r²SCAN gives In5ScN6 [P31m] a reciprocal of the direction-averaged inverse hole effective mass of 0.424 m_0.
WC predicts that NbWGe2Si2 [P4mm] (remark: doubtful: it includes the strain energy of another functional's geometry) has an E_f of -0.3 eV atom⁻¹.
r2SCAN+D3(BJ) gives Mg2GaSi [Amm2] (remark: doubtful: it includes the strain energy of another functional's geometry) an E_f of -0.1 eV atom⁻¹.
As measured, BeO (P63mc) has a Young's modulus of 310 GPa (ceramic) and a Poisson's ratio of 0.26 (ceramic). As measured, BeO (wurtzite, P63mc) has a shear modulus of 167 GPa and a longitudinal speed of sound of 12.391 km/s (298 K, Hill average of single-crystal elastic constants, ultrasonic pulse). GGA-PBEsol predicts that zincblende BeO has a Hill shear modulus of 153.5 GPa, an E_Hill of 372.7 GPa, a total energy with respect to the P42/mnm structure of -12.34 meV/atom, a Poisson's ratio νH in the Hill approximation of 0.214 and a longitudinal sound velocity vl (polycrystalline) of 11.82 km/s.
PET-OMAD-S (machine-learned potential) predicts that Zn5Se3Te2 [C2/m] (remark: without LO-TO splitting) has a maximum zone-center phonon frequency (no LO-TO splitting) of 176 cm⁻¹.
GGA-PBEsol predicts that GaAlAs2 [P3m1] has a θD from elastic constants of 348.6 K.
HSE predicts that NaGaVO4 [I-4] has a max. atomic spin moment ms of 0.799 Bohr magnetons.
MACE-MPA-0 (machine-learned potential) gives CaCdAl8O14 [C2] a bulk elastic modulus of 114 GPa.
r²SCAN gives Al5As4Sb [R3m] a lowest q = 0 optical phonon frequency ν_opt (minus sign if imaginary) of 47.35 cm⁻¹.
rSCAN predicts that NbRu3RhAl3 [Amm2] has a DOS within ~0.2 eV of EF of 0.301 states/eV per atom.
GGA-PBEsol predicts that Mg2Sn4BiAs3 [Cm] has an average distance between As and its 6 nearest neighbours of 2.899 Å and an average distance between Bi and its 6 nearest neighbours of 3.139 Å.
r2SCAN+rVV10 predicts that ScInSe2 [P63/mmc] (ε_biax = -2% in the (0001) plane) has a strain energy per atom of 6.119 meV/atom and an average in-plane stress (σxx + σyy)/2 (tensile > 0) of -2.038 GPa.
r²SCAN gives TiP [R3m] (remark: doubtful) a free-carrier plasma energy in the c direction of 1.478 eV and a ρλ product along [001] of 59.74 10⁻¹⁶ Ω m².
HSE gives CdCo3O4 [R3m] (remark: not the ground state; doubtful: it includes the strain energy of another functional's geometry) an E_f of -1.4 eV atom⁻¹.
HSE12 predicts that PtAg3 [Pm-3m] has a DOS within ~0.4 eV of EF of 0.207 states/eV per atom.
optB86b-vdW predicts that BaAg2Ge2 [I4/mmm] has a DOS within ~0.2 eV of EF of 0.374 states/eV per atom.
HSE gives GaAl3As2Sb2 [P3m1] (remark: without LO-TO splitting) a maximum zone-center phonon frequency (no LO-TO splitting) of 375 cm⁻¹.
HSEsol predicts that Ti2CuGe [P4/mmm] (-1% biaxial strain in the (001) plane) has a DOS within ~0.2 eV of EF of 0.668 states/eV per atom, an average band velocity magnitude at EF of 3.494 10⁵ m/s, a strain energy per atom of 1.821 meV/atom and an average in-plane stress (σxx + σyy)/2 (tensile > 0) of -1.805 GPa.
r²SCAN gives BaSrAg4Ge2Si2 [Amm2] (biaxially strained by +4.5% in the (001) plane, cell otherwise fixed) (remark: without LO-TO splitting) a maximum zone-center phonon frequency (no LO-TO splitting) of 281 cm⁻¹.
GGA-PBEsol gives PdSO4 [C2/c] an E_f of -1.0 eV atom⁻¹.
LC-ωPBE predicts that NaTe [C2/m] has a calculated smallest valence-to-conduction band gap at the same k-point of 6.128 eV.
SevenNet-0 (machine-learned potential) gives Zr2TiMoN4 [I4/mmm] a V/N of 11 Å³ per atom.
sX-LDA predicts that LiCuAl2Se4 [I-42m] (remark: doubtful) has a reciprocal of the direction-averaged inverse hole effective mass of 0.546 m_0.
GGA-PBEsol gives CuSiP2 [P-4m2] a second-order elastic constant C13 of 85.50 GPa, a second-order elastic constant C33 of 175.6 GPa, a second-order elastic constant C44 of 61.77 GPa, a free-carrier plasma energy averaged over all directions of 3.839 eV, an ab-plane unscreened plasma frequency of 4.302 eV and a free-carrier plasma energy in the c direction of 2.682 eV.
GGA-PBEsol predicts that BaCu2TiS3Se [P1] has a lowest q = 0 optical phonon frequency ν_opt (minus sign if imaginary) of 44.16 cm⁻¹.
MS-B86bl predicts that AuCu5 [P-62m] (keeping the AuZn5 lattice) has a DOS within ~0.2 eV of EF of 0.335 states/eV per atom.
GGA-PBEsol predicts that Ti2Pt2InBi [I-42d] has a bulk elastic modulus of 136 GPa.
r²SCAN gives Ni4GeSi [P4/mmm] (remark: doubtful) a DOS within ~0.2 eV of EF of 0.412 states/eV per atom.
HSE gives Al5InAs6 [P-31m] (uniaxially strained by -2% along [1-100]) a DOS within ~0.4 eV of EF of 0.233 states/eV per atom, a strain energy per atom of 2.471 meV/atom and a σ (uniaxial, tension positive) of -2.091 GPa.
SCAN predicts that Cu2Si [Fm-3m] has a V/N of 14 Å³ per atom.
PET-OMat-S (machine-learned potential) gives AgHg2GaS4 [I-42m] a lowest q = 0 optical phonon frequency ν_opt (minus sign if imaginary) of 29.46 cm⁻¹.
PET-OMat-S (machine-learned potential) predicts that GdYIr3Ga [R3m] (external pressure of 4 GPa) has a lowest q = 0 optical phonon frequency ν_opt (minus sign if imaginary) of 55.50 cm⁻¹.